Calculations on an In atom (bonded to 6 O at 2.10 to 2.23 Å) in a-InGaZnO4 obtained at a quenching rate of 3 K ps⁻¹ (defect-free, quenched sample 5) with DFT (r2SCAN) (remark: such values missed their lab check, which had only other elements; a learned potential made the glass) yield a quadrupole coupling C_Q of ¹¹⁵In of -142 MHz and a field-gradient asymmetry η of 0.55.